First-principles data

Hf3Sc3CoSb2 (P-62m) was studied in r2SCAN, where its density equals 8.442 g cm⁻³, its average nearest-neighbor distance equals 2.817 Å, its a equals 7.706 Å, its c equals 3.721 Å and its mean distance between the scandium site and the 13 closest atoms equals 3.257 Å.
Within HSE06, Sb2SO6 (Ccce, #68) is found to have a density of 5.499 g cm⁻³, an average nearest-neighbor distance of 1.797 Å, an a of 5.609 Å, a lattice constant b of 14.18 Å, a c of 5.646 Å and a mean distance between the sulfur site and the 4 closest atoms of 1.469 Å. Measurements on Sb2SO6 (phase not stated) find a density of 4.89 g/cm³ (298 K).
HfMnGa (I4mm) was studied in PBEsol, where its density equals 11.15 g cm⁻³, its average nearest-neighbor distance equals 2.623 Å, its a equals 3.198 Å, its c equals 8.827 Å and its mean distance between the hafnium site and the 14 closest atoms equals 2.894 Å.
As2TeSeBr2 (Cm, #8) was studied in rVV10, where its density equals 5.011 g cm⁻³, its average nearest-neighbor distance equals 2.727 Å, its a equals 12.59 Å, its lattice constant b equals 7.842 Å, its c equals 9.283 Å and its conventional unit cell angle β equals 131.7 degrees.
Within PBEsol, La2FeAlSe6 (Fm-3m, #225) is found to have a density of 6.222 g cm⁻³, an average nearest-neighbor distance of 2.582 Å, an a of 9.622 Å and a mean distance between the selenium site and the 2 closest atoms of 2.405 Å.
PdHg2Zn2 (R-3m) was studied in r2SCAN, where its density equals 12.28 g cm⁻³, its average nearest-neighbor distance equals 2.689 Å, its a equals 4.512 Å, its c equals 14.69 Å and its mean distance between the mercury site and the 14 closest atoms equals 3.040 Å.
Within PBEsol, Mg2MnN3 (P-1, #2) is found to have a density of 3.482 g cm⁻³, an average nearest-neighbor distance of 1.845 Å, an a of 5.064 Å, a lattice constant b of 5.311 Å, a c of 5.903 Å and a mean distance between the magnesium site and the 7 closest atoms of 2.404 Å.
Within r2SCAN, FeCo2Pt5 (Imma, #74) is found to have a density of 16.92 g cm⁻³, an average nearest-neighbor distance of 2.654 Å, an a of 7.671 Å, a lattice constant b of 7.676 Å and a c of 7.660 Å.
Within HSE06, BeZn3Se4 (P-43m) (+3% uniaxial strain along [001]) is found to have a density of 4.981 g cm⁻³, an average nearest-neighbor distance of 2.349 Å, a distance from selenium to the closest atom in its first coordination shell of 2.278 Å, a d_max from Se to its first coordination shell of 2.469 Å and an avg. transverse strain ε_T of -1.000 %.
Ga2Al2B3As7 (R3m, #160) was studied in r2SCAN, where its density equals 4.721 g cm⁻³, its average nearest-neighbor distance equals 2.231 Å, its a equals 3.745 Å, its c equals 65.17 Å and its mean distance between the As site and its first-shell neighbors equals 2.302 Å.
Within PBEsol, ordered Hg0.75Zn0.25S (Amm2, #38) is found to have a density of 6.930 g cm⁻³, an average nearest-neighbor distance of 2.439 Å, an a of 4.051 Å, a lattice constant b of 8.143 Å, a c of 11.55 Å and a mean distance between the sulfur site and the 4 closest atoms of 2.495 Å.
Within r2SCAN, Mo2Ir3Ni3 (P-6m2) is found to have a density of 14.80 g cm⁻³, an average nearest-neighbor distance of 2.615 Å, an a of 5.382 Å, a c of 4.227 Å and a mean distance between the iridium site and the 12 closest atoms of 2.661 Å.
Within PBEsol, VS (Cmcm, #63) is found to have a density of 5.390 g cm⁻³, an average nearest-neighbor distance of 2.354 Å, an a of 3.124 Å, a lattice constant b of 5.403 Å, a c of 6.061 Å and a mean distance between the sulfur site and the 6 closest atoms of 2.354 Å. Experimentally, VS (hexagonal, P63/mmc) has a density of 4.89 g/cm³ (theoretical density).
Within r2SCAN, RuAlC (P21/m) is found to have a density of 6.356 g cm⁻³, an average nearest-neighbor distance of 1.940 Å, an a of 4.453 Å, a lattice constant b of 4.791 Å, a c of 7.204 Å and a conventional unit cell angle β of 107.8 degrees.
Within PBEsol, Ta3Ni4Cu (Pmmm, #47) is found to have a density of 13.27 g cm⁻³, an average nearest-neighbor distance of 2.594 Å, an a of 3.650 Å, a lattice constant b of 3.741 Å, a c of 7.705 Å and a mean distance between the Ni site and its first-shell neighbors of 2.772 Å.
Within r2SCAN, HfBi2 (Pnma) is found to have a density of 12.45 g cm⁻³, an average nearest-neighbor distance of 3.049 Å, an a of 7.743 Å, a lattice constant b of 4.162 Å, a c of 9.876 Å and a mean distance between the Bi site and its first-shell neighbors of 3.191 Å.